Within HSE06, a tin substitutional on aluminum (SnAl) in AlCu4GaScTi in P4/mmm (1 in 4) is found to have a substitution energy of 0.57 eV.